Simulation summary

| compound | case | method | remark | result |
|---|---|---|---|---|
| interfacial Cu replacing Al in the CSL-matched Al<sub>3</sub>Sc/3C-SiC (111)/(111) interface with Si-terminated 3C-SiC | Γ = 1/1.16 atoms/nm², 4:13 interface supercell, twisted by 13.9°, SiC lattice strained 4.1% and 4.1% | r²SCAN | not checked against measurements; an idealized interface, with no sites tried inside the SiC | impurity segregation energy at the most favourable site with respect to a substitutional lattice site in bulk Al<sub>3</sub>Sc (negative = exothermic) -0.02 eV |
| Mo substituting for Al at the Σ3 (112)[1-10] symmetric tilt grain boundary in L12 Al3Sc | substituting on the most open Al site, one solute atom per 1.64 nm² | r²SCAN | not checked against measurements | segregation energy relative to a substitutional site in bulk Al<sub>3</sub>Sc (negative = favorable segregation) 0.41 eV |